Calculated properties

compound; symmetry; case; functional; remark; isotropic hyperfine parameter a(⁶⁹Ga) [MHz]; dipolar hyperfine coupling T(⁶⁹Ga) (A∥ = A_iso + 2T) [MHz]
wurtzite gallium nitride; P6_3mc; Ag_Ga, charge 0, spin 1, about Cs symmetry, nucleus: Ga with 4 N at 1.92 to 1.95 Å, 3.85 Å from the atom with the most spin, mean of 2 alike; r2SCAN on HSE06 geometries; "the isotropic part lacks core polarization; in a test radical the isotropic part was over 25% off the all-electron value"; -12.1; 1.20
zinc-blende gallium arsenide; F-43m; B_Ga–V_As complex, charge 0, spin 1/2, about Cs symmetry, nucleus: Ga with 4 As at 2.45 to 2.49 Å, 3.92 Å from the atom with the most spin, mean of 2 alike; PBEsol on HSE06 geometries; "this charge is never the stable one; the isotropic part lacks core polarization"; 58.8; 1.07
cubic gallium phosphide; -; Sn_P, charge 0, spin 1/2, about C1 symmetry, nucleus: Ga with 3 P at 2.33 to 2.34 Å and 1 Sn at 2.66 Å, 2.66 Å from the atom with the most spin; r2SCAN on HSE06 geometries; "the isotropic part lacks core polarization; in a test radical the isotropic part was over 25% off the all-electron value"; 70.2; 56.7
beta-Ga2O3; C2/m; Re on Ga's site, charge +2, spin 1, on the Ga site with 6 O at a mean 2.00 Å, about C1 symmetry, nucleus: Ga with 6 O at 1.90 to 2.12 Å, 3.13 Å from the atom with the most spin; r2SCAN on HSE06 geometries; "the isotropic part lacks core polarization; in a test radical the isotropic part was over 25% off the all-electron value"; 82.1; 2.29
wurtzite AlN; P63mc; Ga on Al's site next to Li on Al's site, charge -1, spin 1/2, about Cs symmetry, nucleus: Ga with 4 N at 1.92 to 1.97 Å, part of the defect, 1.93 Å from the atom with the most spin; PBEsol on HSE06 geometries; the isotropic part lacks core polarization; -68.1; -1.32
alpha-alumina; R-3c; Ga_Al–La_Al complex, charge -1, spin 1/2, about C1 symmetry, nucleus: Ga with 5 O at 1.98 to 2.26 Å, part of the defect and with the most spin; HSE06; "this charge is never the stable one; the isotropic part lacks core polarization"; 8632; 10.6
magnesium oxide; Fm-3m; Ga_Mg–N_O complex, charge +1, spin 1/2, about C2v symmetry, nucleus: Ga with 1 N at 1.99 Å and 5 O at 2.02 to 2.06 Å, part of the defect, 1.99 Å from the atom with the most spin; PBEsol on HSE06 geometries; the isotropic part lacks core polarization; -104; 0.78